## TiTaWAl (space group P4mm), (110) facet, film 4.6 angstroms in thickness
LDA results
remark: doubtful: it includes the strain energy of another functional's geometry
surface energy: 2.51 J/m²

## CoPd2Al3 (space group P4/mmm), (101) facet, film 11.1 angstroms in thickness
HSE results
remark: doubtful: it includes the strain energy of another functional's geometry
surface energy: 1.94 J/m²

## BeZnTe2 (space group Cm), (010) facet, film 10.3 angstroms in thickness
MACE-MPA-0 (machine-learned potential) results
surface energy: 0.25 J/m²

## Pb2SeTe (space group I41/amd), (100) facet, film 12.6 angstroms in thickness
BLYP results
remark: doubtful: it includes the strain energy of another functional's geometry
surface energy: 0.01 J/m²

## FeCo3Pd3 (space group Imm2), (010) facet, film 8.9 angstroms in thickness
GGA-PBEsol results
surface energy: 2.37 J/m²

## Au8AgZn6 (space group R-3), (0001) facet, film 10.6 angstroms in thickness
LDA results
remark: doubtful: it includes the strain energy of another functional's geometry
surface energy: 1.41 J/m²

## NbV6Mo2 (space group C2/m), (100) facet, film 9.1 angstroms in thickness
HISS results
remark: doubtful: it includes the strain energy of another functional's geometry
surface energy: 2.89 J/m²

## SrMg2PtIn (space group I4mm), (100) facet, film 6.6 angstroms in thickness
r²SCAN results
surface energy: 0.85 J/m²

## Sc3GeTe2 (space group C2/c), (010) facet, film 12.0 angstroms in thickness
r2SCAN+SOC results
remark: doubtful: it includes the strain energy of another functional's geometry
surface energy: 1.38 J/m²

## RhZn2Ga (space group P63/mmc), (0001) facet, film 4.0 angstroms in thickness
HSE results
remark: doubtful: it includes the strain energy of another functional's geometry
surface energy: 1.17 J/m²

## FrLuS2 (space group P63/mmc), (11-20) facet, film 7.9 angstroms in thickness
HSE results
surface energy: 0.43 J/m²

## Rh2Pt (space group I4/mmm), (100) surface, 6.8 Å film
WC results
remark: doubtful: it includes the strain energy of another functional's geometry
surface energy: 2.74 J/m²

## Ti5C4O (space group Immm), (001) facet, film 7.6 angstroms in thickness
HSEsol results
remark: doubtful: it includes the strain energy of another functional's geometry
surface energy: 3.87 J/m²

## Ba2MgBi2 (space group Cmc21), (100) facet, film 9.9 angstroms in thickness
r²SCAN results
surface energy: 0.65 J/m²

## Sc3FeC4 (space group Immm), (010) facet, film 6.5 angstroms in thickness
HSE results
remark: doubtful: it includes the strain energy of another functional's geometry
surface energy: 2.35 J/m²

## Sc4InC2S (space group P-6m2), (11-20) facet, film 6.7 angstroms in thickness
LDA results
remark: doubtful: it includes the strain energy of another functional's geometry
surface energy: 1.65 J/m²